Simulation summary

[r²SCAN] L12 Al3Li(111) under a thin melt-quenched TiN layer, 43×10¹⁴ atoms/cm² in the layer, 2-sample average, 111 Å² lateral cell (remark: not checked against measurements; a learned potential made the layer; so thin a layer can crystallize, which makes the result depend on the cell): k∥-conserving fraction of electron reflection = 0.38, fraction of electrons undergoing interband reflection = 0.51
[r²SCAN] amorphous indium zinc oxide with an atomic In:Zn ratio of 1:2, O atom (bonded to 4 In; 2.64 Å from the defect) at an O vacancy (charge 0; the missing O was bonded to 2 In and 2 Zn; nearest metals In at 1.5 Å, Zn at 1.9 Å, In at 2.6 Å, Zn at 3.0 Å and Zn at 3.0 Å) (remark: not checked against measurements; a learned potential made the glass; with the core hole its sign may differ): ΔE_B(O 1s, initial state) with respect to the pristine-film O average = -0.38 eV, initial-state O 1s core-level shift (CLS) from the same atom's binding energy in the pristine structure = 0.07 eV
[r2SCAN+rVV10//rev-vdW-DF2] the reaction CHCCH* → CHC* + CH* on Rh(111) (remark: the same calculation in rev-vdW-DF2 missed its lab check; the slab's lower magnetic state isn't used): energy barrier for the surface reaction from the adsorbed initial state = 1.23 eV
[rev-vdW-DF2//r2SCAN+rVV10] clean W(110), Mo(C6H6)2 adsorbed, 1.13 nm² periodic slab model (remark: this method missed its lab check on desorption; a structure isn't fully relaxed; crowded by its periodic images; the adsorbed molecule has a nearly broken bond): molecular adsorption energy (negative if bound) = -4.55 eV
[rev-vdW-DF2] N/Ti-terminated TiN(100) with adsorbed C6H6: zero-point energy change on adsorption (ΔZPE) = 0.01 eV, total net Bader charge summed over the adsorbate atoms = -0.05 e, ΔΦ upon adsorption (1 adsorbate per 1.07 nm²) = -0.24 eV, upper end of the adsorbate's harmonic vibrational spectrum = 3092 cm^-1
[rev-vdW-DF2 on r2SCAN+rVV10 geometries] organosilicate glass (SiCOH) with 25% of its bridges as Si-CH2-Si (Si32C16O48H32 model), reaction Si-C + H2 → Si-H + H-C of one molecule with one Si-C bond, attack at the Si of one SiO1C3 unit, 1.86 Å bond picked for low saddle-point energy, leaving C attached to 2 H and 2 Si at 99°, 107° and 132° to this bond (remark: the same calculation in r2SCAN+rVV10 missed its lab check on reaction energies; the glass is a bond-switching model): reaction energy relative to the gas-phase molecule and the pristine glass (negative = exothermic) = 0.42 eV
[r2SCAN-D4//ωB97X-D3(BJ)] gaseous RhCp(CO)(N2), name: carbonyl(cyclopentadienyl)(dinitrogen)rhodium (remark: not checked against measurements): vertical ionization potential = 7.25 eV, IE_ad = 7.13 eV, adiabatic electron affinity EA_ad (anion fragments into a weakly bound complex) = 0.41 eV, VDE of the anionic complex of weakly interacting fragments = 1.82 eV
[PBE0-D3(BJ)//ωB97X-D3(BJ)] dissociative electron attachment to gas-phase HOCl yielding Cl⁻ and OH (remark: not checked against measurements): thermodynamic threshold energy at 0 K = -1.21 eV
[PBEsol on r2SCAN+rVV10 geometries] polar o-phase (Pca21) Hf0.5Zr0.5O2 (001) film with 3 layers of metal ions and vacuum on both sides, P ∥ c, alternating Hf/Zr planes, unpassivated (remark: not checked against measurements; it may have no barrier to the lower form; only metastable): vacuum level difference between the polar faces (positive minus negative) = -2.17 eV
[PBEsol] Sr-site co-doped Ruddlesden-Popper Sr3Ti2O7 (2 La + 2 Na per 2-formula-unit cell), lowest arrangement found, stress-free, space group Cc, the ideal Ruddlesden-Popper cell's axes a ≤ b, single domain at 0 K and fixed strain (remark: the same calculation in r2SCAN+rVV10 missed its lab check; the cell is polar, so this may be a frozen ferroelectric's response): relative permittivity ε_r in the b direction from the D–E chord between ±1 MV/cm = 83.4, ΔP_b at 1 MV/cm (stiffer polarity) = 6.79 μC cm⁻², stored energy density U under an electric field of 1 MV/cm in the less polarizable sense along b = 3.24 J/cm³, ΔP_b from 0 to 1 MV/cm (E ∥ b, softer sense) = 7.81 μC cm⁻², dielectric energy density at 1 MV/cm applied in the more easily polarised sense of the b axis = 3.85 J/cm³
[HSE06] Ga1 N1, manganese dopant on a gallium site (Mn_{Ga}), charge -1, spin 5/2, about C3v symmetry, nucleus: Ga with 4 N at 1.90 to 1.96 Å, 3.19 Å from the atom with the most spin, mean of 6 alike (remark: the isotropic part lacks core polarization): smallest-magnitude principal value of the ⁶⁹Ga hyperfine tensor = 7.44 MHz, middle principal value of A(⁶⁹Ga) by magnitude = 8.28 MHz, largest-magnitude principal value of the ⁶⁹Ga hyperfine tensor = 9.53 MHz
[HSE06 (partly with r2SCAN force constants) + T-matrix and Boltzmann transport] cubic BP, oxygen dopant on a phosphorus site (O_{P}), uncharged, spin moment 1 μ_B per defect, 1e20 defects per cm³ (remark: the same calculation in r2SCAN missed its lab check; leaves out scattering by the defect's spin or reorientation; from a small supercell, whose images affect the defect strongly): phonon thermal conductivity degradation (T = 300 K) = 51 %, Δ(1/κ) at 300 K = 2.0 m K/kW
[rev-vdW-DF2] clean Si(001)-2×1, band of the wag of H bonded to two Si (mixed with the rock of SiH2 bonded to Ge and Si; wag of SiH2 bonded to Si; one mode per cell) at the reacting site after the step Si2H6(g) → Si2H5* + H* (at the two atoms of one dimer (bare Si and bare Ge)), 2.4 nm² cell (remark: not checked against measurements; the product may have lower forms): out-of-plane IR intensity per cell = 2.1 km/mol
[r2SCAN with half a core hole] In-Ga-Zn oxide (amorphous, 3:1:2 metal atomic ratio), O atom (neighbours Ga at 1.91 Å (which has 4 O), In at 2.14 Å (5 O), In at 2.14 Å (5 O); 2.58 Å from the defect) at an O vacancy (charge +2; the missing O was bonded to 3 In; nearest metals In at 2.1 Å, In at 2.2 Å, In at 2.6 Å, In at 2.7 Å and Zn at 3.6 Å), spectral broadening 1 eV, measured ZnO peak used as the energy calibration standard (remark: such values missed their lab check; a learned potential made the glass): oxygen K-edge XAS onset (0.25 Mb cross-section threshold) = 531.68 eV, O K-edge absorption centroid position in the 528–548 eV window = 538.40 eV, O K-edge XANES peak energy (peak 1 of 3) = 533.9 eV, absorption peak position E_peak at the O K edge (peak 2 of 3) = 536.7 eV, O K-edge absorption peak energy (3rd of 3 peaks) = 541.2 eV
[PBEsol] Al3 Pd2 (P-3m1, trigonal), chemical (antisite) disorder, S_LRO = 0.00, versus 1 for the ordered crystal and 0 for random site occupancy (remark: the lattice partly rebuilt itself on relaxing; a cell changed shape, which a film might not allow; not fully relaxed): root-mean-square displacement of atoms from their ideal lattice positions = 1.07 Å, largest principal strain against the perfect crystal at equal volume (in any cell, uncertain by up to 2 points) = 6.4 %
[rev-vdW-DF2] SiH2N(CH3)2 on the Si-terminated PtSi(011) surface (axes b < a < c) (remark: this method missed its lab check): ΔE_form (ref. CH4(g), NH3(g), SiH4(g), H2(g)) = -0.20 eV